DFT (r2SCAN) run on Y2AgCu4Ga3 in P-4m2, neutral Y vacancy, 30-atom cell finished: mean outward shift of the defect site's first shell of neighbours = -0.002 Å, largest shift of a host atom = 0.083 Å